Simulation summary

compound; case; method; remark; log10 of the reverse rate constant in s⁻¹ at 300 °C, per site at unit coverages
SiH4* dissociating to SiH3* + H* on Ru(0001) at 3.1 Me-amd/nm²; 1.59 nm² cell, Me-amd: N,N'-dimethylacetamidinate; harmonic transition-state theory on rev-vdW-DF2; this method missed its lab check on clean surfaces' barriers; 7.0
Mo(CH2CHCH2)(CO)2* → Mo(CH2CHCH2)(CO)* + CO* on Mo(111); -; harmonic transition-state theory on RPBE//rev-vdW-DF2; a lower minimum than the products' lies just after the saddle; 11.1